rev-vdW-DF2 run on Rh(C2H4)2(acac)* → Rh(C2H4)2* + acac* on Rh(111), acac: acetylacetonate (remark: this method puts whole depositions too far uphill) finished: reaction energy (each species adsorbed separately) = 0.00 eV